DFT results

At the linear response in PBEsol level, RhCdSb (No. 216) shows an electron-phonon coupling λ of 0.70.
According to optB86b-vdW, Cd5Te4I2 (No. 8) has a calculated band gap of 1.1 eV.
According to r2SCAN, Y3MgRu2 (No. 123) has an energy of formation of -0.3 eV/atom.
At the r2SCAN level, TaH (I-4m2) shows a volume of 10 Å³/atom.
At the r²SCAN+D4 level, GaTeI (No. 14) shows a net moment of 0.0 μB/atom.
At the r2SCAN level, ReZn (No. 194) shows a net moment of 0.0 μB/atom.
At the r²SCAN+rVV10 level, CrSnO2F (P4mm) shows a hole mass in the heaviest direction of 2.76 mₑ, a holes' distance to the next band at their edge of 0.21 eV, an electrons' least distance to the next band, among the states near their edge of 0.53 eV and a holes' least distance to the next band, among the states near their edge of 0.10 eV.
According to r2SCAN, ZrV2H4 (No. 88) has a highest vibration at Γ, without the longitudinal shift of 1490 cm⁻¹, a lowest optical vibration of 134 cm⁻¹ and a frequency of H in step with its own copies of 1247 cm⁻¹.
According to HSE06, Ta2O3F4 (No. 83) (remark: without LO-TO splitting) has a top optical phonon of 1026 cm-1.
According to r2SCAN, Ba2BiScO5 (No. 107) has an electronic permittivity by r2SCAN of 4.80.
At the r²SCAN+rVV10 with independent particles and HSE06's gap, at long wavelengths level, CsTaN2 (I-42d) shows a long-wave birefringence by independent particles of 0.008 and a long-wave refractive index by independent particles of 2.32.
At the r2SCAN level, Na3AsS4 (No. 217) shows a density of 2.59 g/cm³, an energy above competing phases of -26 meV/atom and a cohesive energy of 3.16 eV/atom.